r2SCAN predicts that Sn4Zr3HfO12 (Pc) has a calculated density of 6.55 g/cm³, an E_hull (compound itself excluded from the hull) of 123 meV atom⁻¹ and an E_coh per atom of 6.22 eV/atom.

r2SCAN gives In2Mo2ScC2 (P6_3/mmc) a calculated density of 7.59 g/cm³, an E_coh per atom of 5.36 eV/atom and an electronic DOS g(E_F) of 0.544 per eV per atom.

r2SCANh gives Cu16B15PS32 (P-4) a calculated density of 4.03 g/cm³ and an E_hull (compound itself excluded from the hull) of 50 meV atom⁻¹.

r2SCAN predicts that ZnHf3O (Cmcm) has a calculated density of 12.67 g/cm³, an E_hull (compound itself excluded from the hull) of 40 meV atom⁻¹, an E_coh per atom of 5.91 eV/atom and an electronic DOS g(E_F) of 0.51 per eV per atom.

r2SCAN gives Cu3Rh4V (C2/m) a calculated density of 10.49 g/cm³, an E_hull (compound itself excluded from the hull) of 71 meV atom⁻¹, an E_coh per atom of 4.91 eV/atom and an electronic DOS g(E_F) of 0.87 per eV per atom.

In the lab, Na2Ge2Se5 (orthorhombic, first modification) shows a density of 4.071 g/cm³ (X-ray density). r2SCAN+rVV10 gives Na2Ge2Se5 (Pna2_1) a calculated density of 4.11 g/cm³, an E_hull (compound itself excluded from the hull) of -14 meV atom⁻¹ and an E_coh per atom of 3.36 eV/atom.

r2SCAN gives pyrochlore Os2Pb2O7 a calculated density of 10.51 g/cm³ and an E_coh per atom of 4.94 eV/atom.

r2SCAN0 predicts that Ca7BaTe8F48 (I4mm) has a calculated density of 3.04 g/cm³ and an E_hull (compound itself excluded from the hull) of 118 meV atom⁻¹.